Computed values

We ran r2SCAN on cubic BaCaTi2O6 in Fm-3m, No. 225 (+1.5% equibiaxial strain in (111)) and found that its lattice parameter along the a axis is 7.913 angstrom, its theoretical density is 4.951 g/cc, its average nearest-neighbor distance is 2.138 angstrom, its minimum distance from O to its nearest neighbors is 1.978 angstrom, its longest center-to-vertex distance in the O coordination polyhedron is 1.978 angstrom and its ε_⊥ (normal to the (111) plane) is -0.873 %.